Calculated properties

At the PBE0-D3(BJ)/SMD//B3LYP-D4 level, Si-F hydrolysis of Si(SiH$_{3}$)$_{3}$-F by H2O (halogen-etched Si cluster model, aqueous) (associative mechanism, in pure water, 3 extra water molecules treated explicitly) (remark: this method missed its lab check) shows a Gibbs free energy of activation ΔG‡ at 25 °C for the greatest climb from the reactants or any previously reached minimum of 73.5 kJ/mol and a lg(k/s⁻¹) per bond from Eyring theory in pure H2O at 25 °C of -0.1.